| Formula | Symmetry | Theory | Average partial charge on strontium by Bader partitioning [e] | Average partial charge on tin by Bader partitioning [e] | Average partial charge on arsenic by Bader partitioning [e] | Average partial charge on phosphorus by Bader partitioning [e] |
|---|---|---|---|---|---|---|
| SnSr2AsP | P2_1/m | r2SCAN+rVV10 | 1.41 | 0.13 | -1.25 | -1.70 |